crystal & space group & system & theory & result \\
\hline
GaAl5P5As & P3m1 & point defect Ge_Al (site 4 of 5), site fraction 1/20 & r2SCAN & lattice constant a 3.901 Å; lattice constant c 19.05 Å; mean distance from the doped site to its 4 nearest neighbours 2.412 Å; change in volume per atom 0.134 % \\
PtTe2 & P-3m1 & Be substituting for Pt, 1 in 9 & PBEsol & lattice constant a 4.013 Å; lattice constant c 5.173 Å; mean distance from the doped site to its 6 nearest neighbours 2.624 Å; change in volume per atom -1.139 % \\
TaW3Mo4 & Pmmm & - & r2SCAN & lattice constant a 3.170 Å; lattice constant b 4.491 Å; lattice constant c 8.974 Å \\
La3Fe2Cu2Si4 & Immm & - & r2SCAN & lattice constant a 4.132 Å; lattice constant b 4.202 Å; lattice constant c 23.71 Å \\
Zr3PtPd2Al3 & P31m & point defect Ni_Pd, site fraction 1/6 & r2SCAN & lattice constant a 6.845 Å; lattice constant c 3.889 Å; mean distance from the doped site to its 9 nearest neighbours 2.695 Å; change in volume per atom -1.105 % \\
TiAl3-type VPt3 & - & point defect Sn_V, site fraction 1/9 & r2SCAN & lattice constant a 3.882 Å; lattice constant c 7.913 Å; mean distance from the doped site to its 12 nearest neighbours 2.822 Å; change in volume per atom 1.169 % \\
FeGe5N6O3 & P1 & far configuration & HSE06 & lattice constant a 7.517 Å; lattice constant b 7.613 Å; lattice constant c 7.802 Å; shortest distance between the two Fe atoms 5.175 Å \\
Cu2PdGeSe4 & I-42m & - & r2SCAN & lattice constant a 5.715 Å; lattice constant c 10.63 Å \\
nickel(II) orthosilicate & Fd-3m & point defect Ag_Ni, site fraction 1/8 & r2SCAN & lattice constant a 8.121 Å; mean distance from the doped site to its 6 nearest neighbours 2.222 Å; change in volume per atom 2.973 % \\
Pd9Cu2Bi & P4/mmm & - & r2SCAN & lattice constant a 3.995 Å; lattice constant c 11.40 Å \\
RbTlS & R3m & Na substituting for Rb, 1 in 12 & HSE06 & lattice constant a 4.362 Å; lattice constant c 19.15 Å; mean distance from the doped site to its 3 nearest neighbours 2.701 Å; change in volume per atom -0.223 % \\
BaZrAs2O8 & P-3 & Si substituting for As, 1 in 6 & r2SCAN & lattice constant a 5.358 Å; lattice constant c 7.578 Å; mean distance from the doped site to its 4 nearest neighbours 1.622 Å; change in volume per atom 0.139 % \\